DFT results

We ran r²SCAN on Ni6Zn2C in Fm-3m and found that its lattice constant a is 7.226 Å, its density is 8.714 g/cm³, its mean distance to the nearest neighbour is 2.010 Å and its shortest distance between two atoms is 1.854 Å. When a slab cut parallel to the (100) plane of InGaN2 (indium gallium nitride) (about 8 Å thick ({11-20} on the underlying hexagonal axes), with Al for the outermost In) is calculated with GGA-PBEsol, the ionization potential is 5.6 eV. When an Au dopant on a Rh site (Au_Rh) (site 1 of 3) in La2Rh4Ge3Si in P-4m2 (1 in 16) is calculated with MS-B86bl, the density of states within about 0.4 eV of the Fermi level is 0.610 states/eV per atom. When the (110) surface of V-Cr-Zn compound V5Cr4Zn in P4/mmm (6.2 Å film) is calculated with HISS, the computed band gap is 0.0 eV. When a Zn dopant on a Cd site (Zn_Cd) (site 6 of 7) in MgCd7SSe7 in P3m1 (1 in 21) is calculated with optPBE-vdW (remark: doubtful: it includes the strain energy of another functional's geometry), the substitution energy is -0.2 eV. We ran GGA-PBEsol on the (100) surface of CaRhCoP2 (calcium rhodium cobalt phosphide) in I-4m2 (7.8 Å film) and found that its mean distance to the nearest neighbour is 2.326 Å, its distance between the film's outermost nuclei is 6.540 Å and its shortest distance between two atoms is 2.133 Å. We ran r²SCAN on a B dopant on a N site (B_N) in antiperovskite PdCu3N (1 in 7) and found that its lattice constant a is 3.852 Å, its mean distance from the doped site to its 6 nearest neighbours is 1.954 Å and its change in volume per atom is 0.636 %. When a Sb dopant on a Zr site (Sb_Zr) in rock-salt ZrN in Fm-3m (1 in 16) is calculated with HSE, the density of states within about 0.4 eV of the Fermi level is 0.264 states/eV per atom. We ran HSE on a (110) film of MgSc3In2 (about 8 Å thick, with Al for the outermost In) and found that its density of states within about 0.2 eV of the Fermi level is 0.790 states/eV per atom. We ran HSEsol on the (10-10) surface of ScV2B6 (scandium vanadium boride) in P6/mmm (9.1 Å film) (remark: doubtful: it includes the strain energy of another functional's geometry) and found that its surface energy is 4.5 J/m². When the (0001) surface of Cu-Al compound CuAl4 in R-3m (11.1 Å film) is calculated with PET-OMAD-S (machine-learned potential), the surface energy is 0.9 J/m². We ran LDA on ScMnO3 (scandium manganese oxide) in P2_1/c (remark: not the ground state) and found that its largest spin moment on one atom is 3.848 μB. Experiment gives ScMnO3 (hexagonal, P63cm) an ordered moment of 4 μB (for Mn, 4.2 K, approximate).